Within DFT-PBEsol, Sr2AuSb (Fm-3m) is found to have an enthalpy of formation of -0.91 eV atom⁻¹.